Calculated properties

Calculations on trigonal CsGeBiI6 (P312) with r2SCAN+rVV10 yield a calculated energy gap of 2.70 eV.

Calculations on Ba3Cd4Ge2 (C2/m) with r²SCAN yield a mean distance d_avg of the 3 nearest atoms from the Cd site of 2.833 angstrom.

Calculations on NaLiSc2S4 (P3m1) with HSE06 yield a calculated lowest direct bandgap of 3.452 eV.

With r²SCAN, we obtain for trigonal Hf2Ta2S5Se3 (P3m1) (under 1.5 GPa pressure) a calculated energy gap of 0.00 eV.

With MACE-MPA-0 (machine-learned potential), we obtain for tetragonal PtCo3Al4 (P4/mmm) a softest optical mode frequency at q = 0 (negative if unstable) of 75.62 cm-1.

With r²SCAN, we obtain for rhombohedral Zr2AuAl3 (R-3m) an atomic volume of 17.6 A^3/atom.

Calculations on tetragonal Rh2CoNiAl4 (P4mm) with PET-OMat-S (machine-learned potential) yield a softest optical mode frequency at q = 0 (negative if unstable) of 102.8 cm-1.

With PET-OMAD-S (machine-learned potential), we obtain for hexagonal ZrAuSn (P63/mmc) (remark: without LO-TO splitting) a maximum zone-center phonon frequency (no LO-TO splitting) of 188 cm-1.

Calculations on rhombohedral CO2 (carbon dioxide) (R-3m) (under 1.5 GPa pressure) with DD-PBE0 (remark: doubtful: the result may have an error that comes from the set-up or the analysis) yield a median optical transition energy of 16.14 eV.

Calculations on MgCdTe2 (Pmn21) with HSE06 yield a calculated energy gap of 2.29 eV.

Calculations on tetragonal MgCd3S4 (P-4m2) with r²SCAN yield an atomic volume of 24.7 A^3/atom.

With GW (G₀W₀@r2SCAN), we obtain for monoclinic Si6H22N2O6P2 (P21/c) a calculated lowest direct bandgap of 6.486 eV.

Calculations on LaAg2Pb2 (I4/mmm) with revTPSS (remark: doubtful: it includes the strain energy of another functional's geometry) yield an E_f of -0.19 eV atom⁻¹.

With EAM (force field), we obtain for orthorhombic Mo4Ag3 (Fmmm) (remark: doubtful: it relaxed to a cell whose proportions differ from the given one's by over 8%) a G_H of 63.70 GPa, an isotropic Young's modulus in the Voigt–Reuss–Hill (VRH) scheme of 169.5 GPa, a Poisson's ratio ν_H in the Hill approximation of 0.330, an aggregate compressional wave velocity V_P of 4.995 km/s, a polycrystalline shear wave velocity of 2.516 km/s and a Debye temperature from elastic constants of 328.8 K.

With r2SCAN+rVV10, we obtain for monoclinic VPt4Se10 (C2/m) a DOS within ~0.4 eV of E_F of 0.270 states/eV per atom, a spin polarization near the Fermi level of 40.92 % and a largest on-site spin moment of 1.672 μB.

With PET-OMat-S (machine-learned potential), we obtain for trigonal HfV3Pb2C2 (P3m1) an atomic volume of 15.4 A^3/atom.

Calculations on SnSi2 (P6/mmm) with PBEsol yield a DOS within ~0.2 eV of E_F of 0.529 states/eV per atom, a mean Fermi velocity ⟨v_F⟩ of 11.82 10⁵ m/s and an energy per atom referenced to the Pm structure of 224.1 meV per atom.

With PBEsol, we obtain for monoclinic C3H5AuClN (P21/m) (under 8 GPa pressure) a calculated energy gap of 2.56 eV.

Calculations on tetragonal BaPtIrSi2 (I-4m2) with HSE06 (remark: doubtful: it includes the strain energy of another functional's geometry) yield an E_f of -0.88 eV atom⁻¹.

With DD-r2SCANH, we obtain for trigonal Sc2In3AlN6 (P3m1) a calculated energy gap of 2.17 eV.

Calculations on orthorhombic Nb8Pd (Fmmm) with PBEsol yield a compression modulus of 191 GPa.

Calculations on K2MgPbI6 (Fm-3m) with HSE06 yield a calculated lowest direct bandgap of 3.150 eV.

With PBEsol, we obtain for rhombohedral LaY2B6 (R-3m) ((0001) biaxial strain, ε = +1%) an atomic volume of 12.6 A^3/atom.

Calculations on CuCN2 (R-3m) (-3% uniaxial strain along [0001]) with PBEsol+DMFT yield a largest paramagnetic-state d-shell local moment at long times of 0.039 μB, a largest equal-time local magnetic moment of any d shell of 0.522 μB and an effective mass enhancement of 1.034.